Calculated properties

| Compound | Space group | System | Theory | Result |
|---|---|---|---|---|
| KNa2AuO2 | Pnnm, #58 | (001) surface, 7.9 Å thick film | PBE | mean NN distance 2.210 angstrom; vertical distance between the film's topmost and bottommost nuclei 5.938 angstrom; shortest interatomic distance 2.037 angstrom |
| β-germanium nitride | - | (0001) surface, 4.6 Å thick film | PBEsol | mean NN distance 1.804 angstrom; vertical distance between the film's topmost and bottommost nuclei 3.887 angstrom; shortest interatomic distance 1.750 angstrom |
| L10 PdAu | - | (110) surface, 8.0 Å thick film | PBEsol | mean NN distance 2.787 angstrom; vertical distance between the film's topmost and bottommost nuclei 6.041 angstrom; shortest interatomic distance 2.773 angstrom |
| AlB2 | - | (11-20) film, about 8 Å thick, with Mg for the outermost Al | PBEsol | mean NN distance 1.885 angstrom; vertical distance between the top and bottom atoms 6.683 angstrom; separation between a replacement atom and the closest atom in the rest of the thin film 2.474 angstrom |
| tantalum disulfide | R-3m, #166 | freestanding sheet, 4 monolayers | PBE+D3(BJ) | mean NN distance 2.466 angstrom; vertical distance between the top and bottom atoms 20.77 angstrom; average interlayer spacing 5.891 angstrom |
| GaInO3 | R-3 | (0001) surface, 9.4 Å film | PBEsol | mean NN distance 1.984 angstrom; vertical distance between the film's topmost and bottommost nuclei 7.181 angstrom; shortest interatomic distance 1.906 angstrom |
| AuCuSn8 | C222, #21 | (010) surface, 17.4 Å thick film | PBEsol | mean NN distance 2.743 angstrom; vertical distance between the film's topmost and bottommost nuclei 14.34 angstrom; shortest interatomic distance 2.674 angstrom |
| In3NP2 | P3m1, #156 | (11-20) surface, 7.9 Å thick film | r²SCAN | mean NN distance 2.318 angstrom; vertical distance between the film's topmost and bottommost nuclei 6.867 angstrom; shortest interatomic distance 2.075 angstrom |
| PtAgCuZn | Pmm2, #25 | (110) surface, 8.9 Å thick film | r²SCAN | mean NN distance 2.602 angstrom; vertical distance between the film's topmost and bottommost nuclei 7.072 angstrom; shortest interatomic distance 2.554 angstrom |
| SrRh2Ge2 | I4/mmm, #139 | (101) surface, 11.8 Å thick film | PBE | mean NN distance 2.586 angstrom; vertical distance between the film's topmost and bottommost nuclei 10.94 angstrom; shortest interatomic distance 2.352 angstrom |
| CdZnO2 | P3m1, #156 | (11-20) surface, 5.1 Å thick film | PBEsol | mean NN distance 1.950 angstrom; vertical distance between the film's topmost and bottommost nuclei 3.604 angstrom; shortest interatomic distance 1.853 angstrom |
| roquesite (copper indium sulfide) | - | (110) surface, 3.9 Å thick film | PBEsol | mean NN distance 2.287 angstrom; vertical distance between the film's topmost and bottommost nuclei 2.496 angstrom; shortest interatomic distance 2.195 angstrom |
| MgZn5O6 | P31m, #157 | (10-10) surface, 14.6 Å thick film | PBEsol | mean NN distance 1.940 angstrom; vertical distance between the film's topmost and bottommost nuclei 13.02 angstrom; shortest interatomic distance 1.858 angstrom |
| AuCuSn2 | P-3m1 | (11-20) surface, 8.5 Å film | PBEsol | mean NN distance 2.652 angstrom; vertical distance between the film's topmost and bottommost nuclei 6.394 angstrom; shortest interatomic distance 2.618 angstrom |
| WC-type molybdenum monocarbide | - | (11-20) surface, 8.8 Å thick film | PBE | mean NN distance 2.127 angstrom; vertical distance between the film's topmost and bottommost nuclei 7.100 angstrom; shortest interatomic distance 2.028 angstrom |
| wurtzite gallium arsenide | P6_3mc, #186 | (11-20) surface, 8.0 Å thick film | PBEsol | mean NN distance 2.437 angstrom; vertical distance between the film's topmost and bottommost nuclei 6.463 angstrom; shortest interatomic distance 2.419 angstrom |